Computed values

| formula | case | method | remark | defect charge transition energy (+2/+1) above the valence band edge of orthorhombic Hf0.5Zr0.5O2 [eV] | defect charge transition energy (+1/0) above the valence band edge of orthorhombic Hf0.5Zr0.5O2 [eV] | defect charge transition energy (0/-1) above the valence band edge of orthorhombic Hf0.5Zr0.5O2 [eV] | defect charge transition energy (-1/-2) above the valence band edge of orthorhombic Hf0.5Zr0.5O2 [eV] |
|---|---|---|---|---|---|---|---|
| an O vacancy with added H and F near the interface of orthorhombic Hf0.5Zr0.5O2(100) on amorphous SiO2 | 0.3 Å into the orthorhombic Hf0.5Zr0.5O2 from interface 1 | r2SCAN meta-GGA | one site in one model; a metastable level in HSE06; the same calculation in HSE06 missed its lab check | 4.02 | 1.45 | 4.34 | 4.17 |